DFT results

α-cristobalite SiO2(101) with 4.9 single silanols per nm², band of the bend of OH bonded to Si and Y (one mode per cell) at the reacting site after the step Y-O-H* + HfCl4 → Y-O-HfCl3* + HCl (earlier: YCp3 binds at O-H and loses Cp as CpH, then H2O replaces the grafted group's Cp with OH, releasing CpH (twice)), 1.6 nm² cell; PBEsol (remark: such values missed their lab check in r2SCAN+rVV10; another conformer than in r2SCAN+rVV10; one OH had gained or lost an atom beforehand, which the equation doesn't show; the product may have lower forms); harmonic frequency ω 981 cm^-1